Simulation summary

With HSE, we obtain for Sr₆LaCr(BO₃)₆ (space group R-3, no. 148) an energy of formation of -2.93 eV per atom.

Calculations on antiperovskite Co3SnC (space group Pm-3m) with r²SCAN yield an energy of formation of 0.15 eV per atom.

Calculations on Ti₈ON₄ (space group P-4m2, no. 115) with r²SCAN yield an energy of formation of -1.70 eV per atom.

With r²SCAN, we obtain for LiScO₂ (space group I4₁/amd, no. 141) an energy of formation of -3.24 eV per atom.

Calculations on BaZn₂O₃ (space group Immm, no. 71) with r2SCANh yield an energy of formation of -2.05 eV per atom.

Calculations on Er₃PdGe₃ (space group C2/m, no. 12) (without spin polarization) with r²SCAN yield an energy of formation of -0.78 eV per atom.

Calculations on Zr₃Zn₃N (space group Fd-3m, no. 227) with r²SCAN yield an energy of formation of -0.85 eV per atom.

Calculations on Cu₃ScSe₃ (space group R-3, no. 148) with r2SCAN+rVV10 yield an energy of formation of -0.78 eV per atom.